Simulation summary

crystal & system & theory & remark & result \\
\hline
AlH(CH3)2 adsorbed on Al/Rh-terminated RhAl(110) precovered with 5.9 Cl per nm² & 1.01 nm² cell & RPBE//rev-vdW-DF2 & the same calculation in rev-vdW-DF2 missed its lab check on clean surfaces; a bond is so stretched that an adsorbate may be little more than its pieces; the layer rearranges into a higher form than its reference, and a lower one may exist; it may split as it lands & E_ad (negative = bound) -0.97 eV; E_ads − E_ads(clean surface), positive if weaker 0.72 eV \\
Ta(NtBu)(NEt2)3 adsorbed on Si(110), with one H on each top Si atom & coverage 0.60 per nm², intact & RPBE-D3//r²SCAN+rVV10 & not checked against measurements & energy of adsorption, negative when adsorption is favorable -0.77 eV \\
NiCl2 adsorbate on the NiAl(110) slab with mixed Al–Ni termination and a pre-existing H adlayer of 12.8 atoms/nm² & 0.94 nm² cell & optB88-vdW//rev-vdW-DF2 & the same calculation in rev-vdW-DF2 missed its lab check on clean surfaces; the layer rearranges into a higher form than its reference, and a lower one may exist & E_ad (negative = bound) -3.06 eV; E_ads − E_ads(clean surface), positive if weaker 0.03 eV \\
Al(C2H5)2(hfac) adsorbed on Al/Cu-terminated θ-CuAl2(101) & hfac: hexafluoroacetylacetonate & RPBE//rev-vdW-DF2 & the same calculation in rev-vdW-DF2 missed its lab check & E_ad (negative = bound) 0.33 eV; ΔE_form, energy zero set by solid Al and CH4, H2O, HF and H2 gases 13.31 eV \\
CH3 on Ru(0001) in the presence of preadsorbed Cp (1.9 × 10¹⁴ cm⁻²) & 1.59 nm² cell & r²SCAN+rVV10//rev-vdW-DF2 & the same calculation in rev-vdW-DF2 missed its lab check on clean surfaces & E_ad (negative = bound) -2.29 eV \\
NH2 on pristine rutile-type SnO2(110) & coverage 0.78 per nm², intact & r²SCAN+rVV10 & not checked against measurements; depends on the slab's thickness & energy of adsorption, negative when adsorption is favorable -1.70 eV \\
Co(iPr-amd)2 adsorbed on Si-terminated CoSi2(111) precovered with 4.0 CH3 per nm² & 1.49 nm² cell, iPr-amd: N,N'-diisopropylacetamidinate & r²SCAN+rVV10//rev-vdW-DF2 & the same calculation in rev-vdW-DF2 missed its lab check on clean surfaces; may be bound too weakly, as this method favours another spin & E_ad (negative = bound) -0.93 eV \\
NH3 adsorbed on Mo(321) precovered with 3.6 N(CH3)2 per nm² & 1.11 nm² cell & rev-vdW-DF2 & this method missed its lab check on clean surfaces & E_ad (negative = bound) -0.69 eV; E_ads − E_ads(clean surface), positive if weaker 0.50 eV \\
O3 on clean monoclinic ZrO2(001) & coverage 0.93 per nm², intact & ωB97M-V//r²SCAN+rVV10 & the surface is metastable, as it has a lower form; at best metastable, as a reacted form is lower in r2SCAN+rVV10; a bond of the surface opens & energy of adsorption, negative when adsorption is favorable -2.00 eV \\
CO on Si-terminated tetragonal WSi2(112) with 14.5 preadsorbed Si atoms/nm² & 1.24 nm² cell & r²SCAN+rVV10//rev-vdW-DF2 & the same calculation in rev-vdW-DF2 missed its lab check on clean surfaces; the surface itself rearranges; the search may have missed a lower arrangement of the layer & E_ad (negative = bound) -1.46 eV; E_ads − E_ads(clean surface), positive if weaker -0.63 eV \\
CH3Br adsorbed on Si/Ti-terminated C54-TiSi2(131) (axes a < b < c) & - & optB88-vdW//rev-vdW-DF2 & the same calculation in rev-vdW-DF2 missed its lab check & E_ad (negative = bound) -1.03 eV; E_form (ref. CH4(g), HBr(g), H2(g)) -0.30 eV \\
AlHF2 on Al-terminated Ni2Al3(10-11) & - & r²SCAN+rVV10//rev-vdW-DF2 & the same calculation in rev-vdW-DF2 missed its lab check & E_ad (negative = bound) -2.60 eV; formation energy relative to Al(s), HF(g) and H2(g) -4.77 eV \\
I(ads) on Ir(111) predosed with F to 13.6 atoms per nm² & 1.03 nm² cell & RPBE//rev-vdW-DF2 & the same calculation in rev-vdW-DF2 missed its lab check on clean surfaces & E_ad (negative = bound) -1.73 eV; E_ads − E_ads(clean surface), positive if weaker 0.64 eV \\
Hf(MeCp)2Me(OMe) adsorbed on amorphous SiO2 with 4.1 Si-CH3 per nm² & coverage 0.69 per nm², intact & HSE06-D3//r²SCAN+rVV10 & not checked against measurements; one small patch, and a learned potential made the glass & energy of adsorption, negative when adsorption is favorable -0.96 eV \\
CHF3 adsorbed on bare θ-TaN(0001), ending in Ta & coverage 1.12 per nm², intact & r²SCAN+rVV10 & this method missed its lab check; the surface is metastable, as it has a lower form & energy of adsorption, negative when adsorption is favorable -0.25 eV \\
CpZr(NMe₂)₃ on bare Al(111) & coverage 0.91 per nm², intact & rev-vdW-DF2 & the same calculation in r2SCAN+rVV10 missed its lab check; partly dissociated, with a bond stretched by over 18% & energy of adsorption, negative when adsorption is favorable -1.25 eV \\
cyclo[CH2CH2CH2CH2CH2CH2] adsorbed on Mo/Si-terminated tetragonal MoSi2(110) & - & optB88-vdW//rev-vdW-DF2 & the same calculation in rev-vdW-DF2 missed its lab check & E_ad (negative = bound) -0.75 eV; formation energy w.r.t. CH4(g) + H2(g) 3.08 eV \\
EtCOOH adsorbed on bare monoclinic HfO2(-111) & coverage 0.76 per nm², intact & rev-vdW-DF2//r²SCAN+rVV10 & at best metastable, as a reacted form is lower in r2SCAN+rVV10; a bond of the surface opens & energy of adsorption, negative when adsorption is favorable -1.68 eV \\
Al(CH3)3* on Al3Ta(110) (Al-terminated) with 7.2 Br per nm² pre-adsorbed & 1.4 nm² cell & RPBE//rev-vdW-DF2 & the same calculation in rev-vdW-DF2 missed its lab check on clean surfaces; the surface itself rearranges; the layer rearranges into a lower form than its reference; the layer has a lower arrangement that the search missed; may include a further rebuilding of the surface & E_ad (negative = bound) 0.36 eV \\
SiH3N(CH3)2 on Ni/Si-terminated NiSi(111) with preadsorbed acac (1.9 nm⁻²) & 1.54 nm² cell, acac: acetylacetonate & r²SCAN+rVV10//rev-vdW-DF2 & the same calculation in rev-vdW-DF2 missed its lab check on clean surfaces; an adsorbed state may be short-lived & E_ad (negative = bound) -0.54 eV \\
AlH(N(CH3)2)2(ads) on RuAl(110) with Al/Ru surface termination & - & RPBE//rev-vdW-DF2 & the same calculation in rev-vdW-DF2 missed its lab check & E_ad (negative = bound) -1.77 eV; formation energy w.r.t. Al(s) + CH4(g) + NH3(g) + H2(g) 2.78 eV \\
Al(N(CH3)2)2(hfac) adsorbed on Al/Cu-terminated η2-CuAl(001) (axes b < c < a) & hfac: hexafluoroacetylacetonate & rev-vdW-DF2 & this method missed its lab check & E_ad (negative = bound) -3.78 eV; E_form (ref. Al(s), CH4(g), NH3(g), H2O(g), HF(g), H2(g)) 7.43 eV \\
SiF3N(CH3)2 adsorbed on Si-terminated Mo5Si3(110) & - & r²SCAN+rVV10//rev-vdW-DF2 & the same calculation in rev-vdW-DF2 missed its lab check & E_ad (negative = bound) -0.52 eV; ΔE_f (references: CH4(g), NH3(g), SiH4(g), HF(g), H2(g)) -3.17 eV \\
SiI3CH3* on Si/Ti-terminated Ti5Si3(0001) & - & RPBE//rev-vdW-DF2 & the same calculation in rev-vdW-DF2 missed its lab check; the program warned about an electronic state; some starts fell apart, so it may be short-lived & E_ad (negative = bound) -0.36 eV; E_form using CH4, SiH4, HI and H2 gases as references -1.95 eV \\